First-principles data

r2SCAN+U run on LiCr15O16 (No. 47) finished: magnetic moment per atom = 0.09 μ_B/atom
r2SCAN0 run on CsNbF6 (No. 148) finished: magnetic moment per atom = 0.00 μ_B/atom